amorphous indium gallium oxide with an atomic In:Ga ratio of 2:1, O atom (bonded to 3 In and 1 Ga; 2.96 Å from the defect) at interstitial H (charge +1; as a hydroxyl; nearest metals In at 2.5 Å, In at 2.6 Å, In at 2.8 Å, Ga at 2.9 Å and In at 3.0 Å) by r²SCAN (remark: not checked against measurements; a learned potential made the glass; includes a lasting rearrangement of the glass; without the cell's charged background, about 0.2 eV higher per unit of positive charge; with the core hole its sign may differ) → initial-state ΔBE(O 1s) vs. the O mean in the defect-free film -0.03 eV, change in the atom's initial-state O 1s binding energy on introducing the defect 0.03 eV
amorphous In-Ga-Zn oxide (In:Ga:Zn = 2:1:1), O atom (neighbours Ga at 1.90 Å (which has 3 O), Zn at 1.91 Å (4 O), In at 2.12 Å (5 O); 2.48 Å from the defect) at an O vacancy holding one H (charge -1; as H on metal; the missing O was bonded to 1 In, 1 Ga and 1 Zn; nearest metals Ga at 1.5 Å, In at 1.8 Å, Zn at 2.1 Å, In at 3.6 Å and In at 3.6 Å) by r²SCAN (remark: not checked against measurements; a learned potential made the glass; it may ionize in a larger cell; metals trap two of the electrons, and in HSE06 such forms are almost never as stable as charge +1; without the cell's charged background, about 0.2 eV higher per unit of positive charge; with the core hole its sign may differ) → initial-state ΔBE(O 1s) vs. the O mean in the defect-free film -0.54 eV, change in the atom's initial-state O 1s binding energy on introducing the defect -0.48 eV
amorphous In-Ga-Zn-O (In:Ga:Zn = 2:3:1), O atom (bonded to 1 In and 2 Ga; 3.07 Å from the defect) at an O vacancy with one H 3.9 Å away (charge -1; as H on metal; the missing O was bonded to 1 In, 2 Ga and 1 Zn; the metals nearest to the vacant site are Zn at 1.5 Å, Ga at 1.8 Å, Ga at 2.1 Å, Zn at 2.6 Å and In at 3.6 Å) by r²SCAN (remark: not checked against measurements; a learned potential made the glass; metals trap two of the electrons, and in HSE06 such forms are almost never as stable as charge +1; without the cell's charged background, about 0.2 eV higher per unit of positive charge; with the core hole its sign may differ) → initial-state ΔBE(O 1s) vs. the O mean in the defect-free film 0.14 eV, change in the atom's initial-state O 1s binding energy on introducing the defect -0.10 eV